First-principles data

| crystal | space group | system | method | remark | highest zone-center phonon [cm⁻¹] |
|---|---|---|---|---|---|
| In6P4SbAs | Cm, no. 8 | +3% isotropic strain within the (010) plane | DFT (PBEsol) | without LO-TO splitting | 299 |
| Ga6ZnIn | P4/mmm, no. 123 | - | hybrid DFT (HSE06) | without LO-TO splitting | 158 |
| Mg4TeSe3 | Pm-3m, no. 221 | +1% isotropic strain within the (111) plane | DFT (r2SCAN) | without LO-TO splitting | 263 |
| SnGe4C | I-4m2, no. 119 | at 3 gigapascals | DFT (PBEsol) | without LO-TO splitting | 479 |